{"compound": "amorphous phase of In-Ga-Zn-O with 3:1:1 cation stoichiometry", "system": "O atom (bonded to 3 In and 1 Zn at 2.16 to 2.22 Å), pristine structure from quench run 5", "method": "LAK on r2SCAN geometries", "remark": "such values missed their lab check; a learned potential made the glass", "¹⁷O quadrupole coupling constant (C_Q) [MHz]": -2.72}